formula & case & theory & remark & log10 of the rate constant (s⁻¹) from the adsorbed state at 25 °C & log10 of the rate constant (s⁻¹) from the adsorbed state at 250 °C & log10 of the rate constant (s⁻¹) from the adsorbed state at 600 °C \\
\hline
Si(100)-(2×1) slab fully H-capped at the dimers, one H per dimer atom & etch step (*Si)2(*SiH)SiH + H2O(g) + H2O(g) → (*Si)2(*SiH)Si(OH) + H2(g) + H2O(g) (H2O replacing H, with a second H2O as the proton's relay), 1.18 nm² cell & transition-state theory on HSE06-D3(BJ)//r2SCAN+rVV10 & r2SCAN+rVV10 missed its lab check on barriers & -9.2 & -0.9 & 3.3 \\